Calculated properties

* PtSnS [Pca21]: r2SCAN stiffness matrix element C44 57.3 GPa, stiffness matrix element C55 55.8 GPa, stiffness matrix element C66 58.4 GPa
* KSbP2Se6 [P21]: r2SCAN+rVV10 and r2SCAN stiffness matrix element C11 34.5 GPa, stiffness matrix element C12 13.9 GPa, stiffness matrix element C13 13.3 GPa, stiffness matrix element C22 21.7 GPa, stiffness matrix element C23 15.5 GPa, stiffness matrix element C33 28.5 GPa
* ZnFeO(PO4) [No. 9]: r2SCAN+U and HSE06 stiffness matrix element C46 -12.8 GPa
* Ag3InGa2Se6 [I-4]: r2SCAN+rVV10 and r2SCAN stiffness matrix element C16 0.1 GPa
* MgGaF5 [No. 20]: r2SCAN stiffness matrix element C11 126 GPa, stiffness matrix element C12 52.8 GPa, stiffness matrix element C13 66.1 GPa, stiffness matrix element C22 155 GPa, stiffness matrix element C23 70.4 GPa, stiffness matrix element C33 150 GPa
* Cu2SiS3 [No. 36]: r2SCAN stiffness matrix element C11 142 GPa, stiffness matrix element C12 65.0 GPa, stiffness matrix element C13 50.4 GPa, stiffness matrix element C22 142 GPa, stiffness matrix element C23 51.8 GPa, stiffness matrix element C33 179 GPa
* PbBAsO5 [No. 144]: r2SCAN stiffness matrix element C15 1.4 GPa
* Zr2FePdBi2 [I-42d]: r2SCAN stiffness matrix element C11 206 GPa, stiffness matrix element C12 84.8 GPa, stiffness matrix element C13 79.5 GPa, stiffness matrix element C33 216 GPa, stiffness matrix element C44 50.9 GPa, stiffness matrix element C66 40.5 GPa
* Zn8Se7S [No. 216]: r2SCAN stiffness matrix element C11 92.0 GPa, stiffness matrix element C12 54.1 GPa, stiffness matrix element C44 42.3 GPa
* 8H-SiC [No. 186]: r2SCAN stiffness matrix element C11 522 GPa, stiffness matrix element C12 111 GPa, stiffness matrix element C13 52.3 GPa, stiffness matrix element C33 576 GPa, stiffness matrix element C44 176 GPa
* GaAlO3 [Pna21]: r2SCAN stiffness matrix element C44 92.2 GPa, stiffness matrix element C55 67.0 GPa, stiffness matrix element C66 114 GPa
* FeGa2(PO4)3 [C2]: r2SCAN+U and HSE06 stiffness matrix element C44 29.4 GPa, stiffness matrix element C55 31.2 GPa, stiffness matrix element C66 18.6 GPa, stiffness matrix element C15 4.2 GPa, stiffness matrix element C25 -3.1 GPa, stiffness matrix element C35 -1.5 GPa
* AgIn5Te8 [No. 111]: r2SCAN+rVV10 and r2SCAN stiffness matrix element C11 42.3 GPa, stiffness matrix element C12 27.3 GPa, stiffness matrix element C13 22.0 GPa, stiffness matrix element C33 38.9 GPa, stiffness matrix element C44 18.5 GPa, stiffness matrix element C66 24.3 GPa
* Cu2InAlTe4 [I-4]: r2SCAN+rVV10 and r2SCAN stiffness matrix element C11 75.9 GPa, stiffness matrix element C12 45.1 GPa, stiffness matrix element C13 45.5 GPa, stiffness matrix element C33 74.7 GPa, stiffness matrix element C44 32.5 GPa, stiffness matrix element C66 32.5 GPa
* NiMnO2(OH) [Cmc21]: r2SCAN+U and HSE06 stiffness matrix element C11 337 GPa, stiffness matrix element C12 86.5 GPa, stiffness matrix element C13 79.9 GPa, stiffness matrix element C22 282 GPa, stiffness matrix element C23 94.9 GPa, stiffness matrix element C33 201 GPa
* ferroelectric RbH2PO4: r2SCAN stiffness matrix element C44 10.0 GPa, stiffness matrix element C55 10.6 GPa, stiffness matrix element C66 42.4 GPa